Simulation summary

Li$_{2}$EuGeS$_{4}$ (I-42m, No. 121), with r2SCAN cell and atomic positions by CAM-B3LYP -> theoretical smallest direct gap 5.31 eV
orpiment (As$_{2}$S$_{3}$), geometry from r2SCAN plus rVV10 nonlocal correlation by B3LYP (remark: it relaxed far from the starting structure) -> theoretical band gap 3.13 eV [measured: band gap = 2.6 eV (orpiment, approximate)]
B11 TiAg (P4/nmm) by HSE06+D3 -> lattice constant a 2.845 angstrom, unit cell dimension c 7.984 angstrom [measured: a = 4.11 Å (tP4)]
Gd$_{4}$GaSbS$_{9}$ (Aea2, No. 41) by DFT (r2SCAN) -> ΔE$_{f}$ -1.78 eV atom⁻¹